Calculated properties

With r²SCAN with HSE06 band edges + a hydrogenic model with r²SCAN's band mass, we obtain for As on Si's site in FeSi-type RuSi (space group P213) (in the growth that favours it most, with chemical potentials relative to the elements of -0.67 eV for As and -1.32 eV for Si) (remark: an unsure finite-size correction; not checked against measurements) a formation energy at the VBM for charge state 0 of 1.01 eV.
With scalar-relativistic r²SCAN, we obtain for the isolated neutral Si–Lu diatomic system (spin treatment: unrestricted, state: lowest found) a net number of unpaired electrons at 0.25 Å of 1, a net number of unpaired electrons at 0.3 Å of 1, a net number of unpaired electrons at 0.35 Å of 3, a net number of unpaired electrons at 0.4 Å of 3, a net number of unpaired electrons at 0.45 Å of 3 and a net number of unpaired electrons at 0.5 Å of 3.